Computed values

| Crystal | System | Functional | Remark | Thermochemical threshold E_th(0 K) [eV] |
|---|---|---|---|---|
| the gas-phase dissociative electron attachment e⁻ + GaMe2(dmae) → GaMe(dmae)⁻ + CH3 | dmae: 2-dimethylaminoethoxo | PBE0-D3(BJ)//ωB97X-D3(BJ) | not checked against measurements | 2.40 |